With TASK, we obtain for Cs₂SCl₄Br₂ in No. 139 an average electron effective mass of 1.07 m₀.
Calculations on Sn2SiN4 in Imma with GLLB-SC yield a theoretical band-gap energy of 2.14 eV.
Calculations on Cd substituting for Zn (10-fold site) in ZrCu2Zn10 in P-1 (1 in 20) with SOGGA yield a density of electronic states g(E) within roughly 0.4 eV on either side of the Fermi level of 0.299 states/eV per atom.
Measurements on BaNb2O6 (orthorhombic) find a density of 5.44 g/cm³ (298 K). Calculations on barium metaniobate in No. 55 with r2SCAN meta-GGA yield a lattice parameter a of 6.128 Å, a lattice constant b of 10.47 Å, a c of 3.898 Å, a ρ_calc of 5.568 g/cm^3, a mean nearest-neighbour (NN) spacing of 1.993 Å and a mean separation ⟨d⟩ between barium and its 10 closest neighbors of 2.847 Å.
With r2SCAN meta-GGA, we obtain for Hf₆MnZn₅ (001) in No. 71 (6.8 Å slab) a density of electronic states g(E) within roughly 0.2 eV on either side of the Fermi level of 1.088 states/eV per atom.
Experiment gives bulk Sb2S3 (Pnma) a smallest direct gap of 1.72 eV (single crystal, optical absorption). With r2SCAN+D3(BJ), we obtain for a freestanding sheet of diantimony trisulfide in No. 14 (2 monolayers) a theoretical minimum vertical band gap of 2.034 eV.
Calculations on Ga₈NAs₇ in No. 146 with HSEsol yield a theoretical occupied-unoccupied gap of 0.000 eV.
Calculations on Y₄TeS₃ in No. 65 with r2SCAN meta-GGA yield a theoretical band-gap energy of 0.00 eV.